Relaxed structures from a DFT study of a free-standing 3 nm thick (111) film of Ni (Fm-3m); 15 atomic layers

They can include metastable forms, forms that only their symmetry keeps from distorting, and reference structures, such as a clean host or a free molecule. Many lattices were held, and may come from another functional.

A film (15 Ni atoms, net moment 9.4 μB), relaxed in PBEsol:
15
Lattice="2.4478 0 0 1.2239 2.1198 0 0 0 43" pbc="T T F"
Ni 2.448 1.413 7.528
Ni 1.224 0.707 9.501
Ni 0 0 11.5
Ni 2.448 1.413 13.502
Ni 1.224 0.707 15.503
Ni 0 0 17.502
Ni 2.448 1.413 19.501
Ni 1.224 0.707 21.5
Ni 0 0 23.499
Ni 2.448 1.413 25.498
Ni 1.224 0.707 27.497
Ni 0 0 29.498
Ni 2.448 1.413 31.5
Ni 1.224 0.707 33.499
Ni 0 0 35.472
